Calculated properties

CuAu-type As2GaIn by DFT (LDA) => V/N 24.7 Å3/atom
GeSi7VW3 [I4mm, #107] by DFT-PBE => enthalpy of formation -0.30 eV atom⁻¹
MnP-type AsFe by DFT-PBEsol (remark: not the ground state; doubtful) => enthalpy of formation -0.30 eV atom⁻¹; vs measured: formation enthalpy = -43.51 kJ/mol, or -0.2255 eV/atom (westerveldite, 298.15 K)
Eu2SnO4 [P42/ncm] by PBE+U => maximum spin magnetic moment on a single atom 6.730 μ_B